{"formula": "Cs3Sb2I6Cl3", "sg": "C2/c", "xc": "HSEsol", "magnetic moment [Bohr magnetons per atom]": 0.0}
{"formula": "FeRhPtCu intermetallic", "sg": "P4mm", "xc": "r2SCAN", "magnetic moment [Bohr magnetons per atom]": 1.1}
{"formula": "lanthanum tantalate (LaTaO4)", "sg": "P2/c", "xc": "HSE06", "magnetic moment [Bohr magnetons per atom]": 0.0}
{"formula": "titanium zinc antimonide Ti3ZnSb2", "sg": "P-4m2", "xc": "r2SCAN", "magnetic moment [Bohr magnetons per atom]": 0.0}
{"formula": "Hf3Ta2O11", "sg": "P21/c", "xc": "HSE06", "magnetic moment [Bohr magnetons per atom]": 0.0}
{"formula": "calcium thiosilicate (Ca2SiS4)", "sg": "Fd-3m", "xc": "r2SCANh", "magnetic moment [Bohr magnetons per atom]": 0.0}
{"formula": "lutetium aluminum oxide Lu3AlO6", "sg": "R-3", "xc": "PBEsol", "magnetic moment [Bohr magnetons per atom]": 0.0}
{"formula": "cesium manganese fluoride Cs9Mn5F24", "sg": "Pmmm", "xc": "r2SCAN+U", "remark": "the magnetic order is undecided", "magnetic moment [Bohr magnetons per atom]": 0.1}
{"formula": "Si7P3H13", "sg": "R3", "xc": "r2SCAN", "magnetic moment [Bohr magnetons per atom]": 0.0}
{"formula": "lead magnesium fluoride Pb2MgF6", "sg": "I4/mmm", "xc": "PBE0", "magnetic moment [Bohr magnetons per atom]": 0.0}
{"formula": "potassium calcium scandium sulfide K2CaSc2S5", "sg": "P2_1/m", "xc": "r2SCAN+rVV10", "magnetic moment [Bohr magnetons per atom]": 0.0}
{"formula": "cadmium beryllium chromium fluoride CdBeCrF4", "sg": "P4/n", "xc": "r2SCAN+U", "magnetic moment [Bohr magnetons per atom]": 0.0}